{"formula": "ZrSnSe₄", "sg": "P2/m", "case": "2D slab, 1L", "xc": "DFT (LDA)", "work function [eV]": 6.15}